{"formula": "O_i point defect near the interface of a-Al2O3 on a-InGa3Zn2O8", "case": "1.9 Å into the amorphous InGa3Zn2O8 from interface 1, bonded to 2 Ga + 1 Zn at charge +1, bonded to 1 Ga + 1 In + 1 Zn at charge -2", "xc": "HISS", "remark": "one site in one model; the defect moves or rebonds away from this site; the same calculation in HSE06 missed its lab check", "E(+1/0) − EV, with EV of amorphous InGa3Zn2O8 [eV]": 2.14}
{"formula": "O vacancy with added N near the amorphous HfO2/amorphous InGa3Zn2O8 interface", "case": "within non-crystalline InGa3Zn2O8, 1.4 Å from interface no. 1", "xc": "DFT-r2SCAN", "remark": "one site in one model; one charge is only metastable; the glass itself may hold the carrier; the defect moves or rebonds away from this site; a nearby site is lower; a lower state of another sort isn't counted; includes a wider rearrangement of the stack; an unsure charge correction; the same calculation in HSE06 missed its lab check", "E(+3/+2) − EV, with EV of amorphous InGa3Zn2O8 [eV]": 1.91}